atomic Si on the ferromagnetic Ni(111) surface (2.1 Si atoms/nm², most stable site) was studied in rev-vdW-DF2, where its Δz of Si from the topmost clean-surface atoms (positive outward) equals 1.69 Å, its distance between Si and the closest Ni atom equals 2.22 Å, its net charge on silicon (Bader partitioning) equals 0.57 e and its change in the total magnetic moment of the slab equals -1.4 μ_B.